First-principles data

The O interstitial in N1 Ta1 [P6̄m2] (most stable position, O coordination: 3 Ta + 6 N, O precursor: H₂O, by-product: H₂) was studied in r²SCAN+rVV10 on rescaled r²SCAN geometries (remark: not checked against measurements), where its energy of solution ΔE_sol (ZPE not included) equals 2.53 eV and its ΔE_sol (with r2SCAN ZPE correction) equals 2.36 eV.
Within rev-vdW-DF2 on r²SCAN+rVV10 geometries, one Xe atom in a-SiO₂ with a low mass density (lowest-energy solute site in one amorphous cell, centred 3.7 Å from the nearest atom of the solute-free host, minimum solute–host separation r(Xe–O) = 3.71 Å) (remark: not checked against measurements; the glass is a bond-switching model) is found to have an E_sol (vs. free gas, < 0 if bound) of -0.36 eV.
O at a vacancy trap on the Al sublattice of Al3 Ru2 [I4/mmm] (the lowest of the inequivalent Al sites, O next to 4 Al and 1 Ru, one Ru atom moved from its own site to a site of Al, including the vacancy's formation, O taken from O2 gas, removed Al referred to the pure element) was studied in PBEsol on rescaled r²SCAN geometries (remark: not checked against measurements), where its energy of solution ΔE_sol (ZPE not included) equals 0.70 eV and its ΔE_sol (with r2SCAN ZPE correction) equals 0.72 eV.
Ni on the Al site in Al2 Cu1 [I4/mcm] (rich limits from the elemental reference phases or the onset of spontaneous vacancy formation, neglecting secondary compound phases) was studied in r2SCAN meta-GGA (remark: not checked against measurements), where its Ni impurity formation energy in the Cu-rich limit, referenced to bulk Ni equals 0.02 eV and its Ni impurity formation energy in the Al-rich limit, referenced to bulk Ni equals 0.26 eV.
Within HSE06 on r²SCAN geometries, an extra Rb atom in organosilicate glass (SiCOH) with two methyl groups to three Si (charge +1, Fermi level at mid-gap, mean over cells' lowest sites) (remark: not checked against measurements; the glass is a bond-switching model) is found to have a solution energy relative to a free Rb atom of -2.82 eV.
One H2 molecule in amorphous HfSiO4 (at one cell's lowest site, centred 3.12 Å from the nearest atom of the undisturbed glass, closest contact H to O 2.76 Å) was studied in r²SCAN+rVV10 (remark: not checked against measurements; a learned potential made the glass), where its E_sol (vs. free gas, < 0 if bound) equals -0.16 eV and its zero-point energy correction to the solution energy equals 0.05 eV.
Within r2SCAN meta-GGA, Sn on Zr's site in ZrN [Fm-3m] (remark: not checked against measurements) is found to have a defect formation energy of dissolved Sn, chemical potentials fixed by bulk Sn and bulk Zr of 6.35 eV.
Within r²SCAN+rVV10, one Ne atom in amorphous-phase Si₄O₅N₂ (lowest-energy solute site in one amorphous cell, centred 2.85 Å from the nearest atom of the solute-free host, minimum solute–host separation r(Ne–O) = 2.87 Å) (remark: not checked against measurements; a learned potential made the glass) is found to have an E_sol (vs. free gas, < 0 if bound) of -0.16 eV and a zero-point energy correction to the solution energy of 0.01 eV.
The H interstitial in Hf1 N1 [Fm3̄m] (energetically preferred site, H with 4 Hf and 4 N neighbors, referenced to H₂ gas) was studied in RPBE on rescaled r²SCAN geometries (remark: not checked against measurements), where its energy of solution ΔE_sol (ZPE not included) equals 1.54 eV and its ΔE_sol (with r2SCAN ZPE correction) equals 1.68 eV.
Within r2SCAN meta-GGA, C trapped at a vacancy of Ti in TiAl3 [I4/mmm] (C next to 4 Al and 1 Ti, including the vacancy's formation, C taken from CH4 with release of H2, removed Ti referred to the pure element) (remark: not checked against measurements; a site further from the vacancy may bind it more) is found to have an energy of solution ΔE_sol (ZPE not included) of 4.80 eV and a solution energy E_sol including zero-point energy of 4.24 eV.
One H2O molecule in porous organosilicate glass (SiCOH) with two methyl groups to three Si (modelled as Si27C18O45H54) (at one cell's lowest site, centred 2.77 Å from the nearest atom of the undisturbed glass, closest contact H to O 2.15 Å) was studied in PBE0-D3(BJ) on r²SCAN+rVV10 geometries (remark: not checked against measurements; the glass is a bond-switching model), where its E_sol (vs. free gas, < 0 if bound) equals -0.44 eV.
an Sb atom dissolved interstitially in amorphous InGaZnO₄ (q = +5, midgap Fermi level, mean over the most stable site in each supercell) was studied in r2SCAN meta-GGA (remark: not checked against measurements; a learned potential made the glass), where its heat of solution relative to bulk Sb equals -1.64 eV and its solution energy relative to a free Sb atom equals -4.18 eV.
Li on the Si site in Si3 Ti5 [P6₃/mcm] was studied in PBEsol on r²SCAN geometries (remark: not checked against measurements), where its defect formation energy of dissolved Li, chemical potentials fixed by bulk Li and bulk Si equals 3.69 eV.
The B interstitial in Ir [Fm3̄m] (minimum-energy position, 6 Ir around B, α-B (rhombohedral) as the B source) was studied in PBEsol on rescaled r²SCAN geometries (remark: the same calculation in r2SCAN missed its lab check on heats of solution), where its energy of solution ΔE_sol (ZPE not included) equals 1.06 eV.
Zn on the Ti site in Si2 Ti1 [Fddd] was studied in PBEsol on r²SCAN geometries (remark: not checked against measurements), where its defect formation energy of dissolved Zn, chemical potentials fixed by bulk Zn and bulk Ti equals 3.58 eV.
Within PBEsol on r²SCAN geometries, an Ca atom dissolved interstitially in amorphous Ta₂O₅ (q = +2, midgap Fermi level, mean over the most stable site in each supercell) (remark: not checked against measurements; a learned potential made the glass) is found to have a heat of solution relative to bulk Ca of -5.71 eV and a solution energy relative to a free Ca atom of -7.82 eV.
Cl at a vacancy trap on the Ru sublattice of Al1 Ru1 [Pm3̄m] (Cl with 8 Al and 3 Ru neighbors, incl. vacancy formation, μ_Cl from HCl with H₂ released, μ_Ru from pure Ru) was studied in RPBE on rescaled r²SCAN geometries (remark: not checked against measurements), where its energy of solution ΔE_sol (ZPE not included) equals 4.02 eV and its ΔE_sol (with r2SCAN ZPE correction) equals 4.00 eV.
The F interstitial in Al2 Au1 [Fm3̄m] (most favorable position, F 2-fold coordinated by Al, with respect to F in gaseous F₂) was studied in r2SCAN meta-GGA (remark: not checked against measurements), where its energy of solution ΔE_sol (ZPE not included) equals -1.99 eV and its solution energy E_sol including zero-point energy equals -1.97 eV.
Within PBEsol on r²SCAN geometries, an extra Ir atom in amorphous Ta40W35Si25 (relaxed from the largest voids, mean over sites) (remark: not checked against measurements; a learned potential made the glass; the glass settled further at some sites) is found to have a heat of solution relative to bulk Ir of -0.38 eV.
Within r²SCAN+rVV10 on rescaled r²SCAN geometries, H at a vacancy trap on the O sublattice of Ir1 O2 [P4₂/mnm] (H with 3 Ir and 1 O neighbors, including O vacancy formation, chemical potentials from gaseous H₂ for H and the pure element for O) (remark: not checked against measurements) is found to have an energy of solution ΔE_sol (ZPE not included) of 2.89 eV and a ΔE_sol (with r2SCAN ZPE correction) of 2.92 eV.
Within PBEsol on rescaled r²SCAN geometries, C at a vacancy trap on the Si sublattice of Ru1 Si1 [Pm3̄m] (C neighbouring 1 Si and 4 Ru, vacancy creation included, C dissolved from diamond, Si removed to its elemental phase) (remark: not checked against measurements) is found to have an energy of solution ΔE_sol (ZPE not included) of 3.36 eV.
Ag on the W site in Si2 W1 [I4/mmm] was studied in PBEsol on r²SCAN geometries (remark: not checked against measurements; may not be converged with the cell's size), where its defect formation energy of dissolved Ag, chemical potentials fixed by bulk Ag and bulk W equals 3.78 eV.
Within r2SCAN meta-GGA, F at a vacancy trap on the Al sublattice of Al3 Nb1 [I4/mmm] (energetically most favorable Al site, F adjacent to 1 Al and 2 Nb, including the cost of creating the vacancy, HF as F source with H₂ as by-product, elemental Al reference) (remark: not checked against measurements) is found to have an energy of solution ΔE_sol (ZPE not included) of 3.05 eV and a solution energy E_sol including zero-point energy of 2.98 eV.
Within r2SCAN meta-GGA, an extra Rh atom in amorphous Ta50Si20N30 (relaxed from the largest voids, mean over sites) (remark: not checked against measurements; a learned potential made the glass; the glass settled further at some sites) is found to have a heat of solution relative to bulk Rh of -0.78 eV.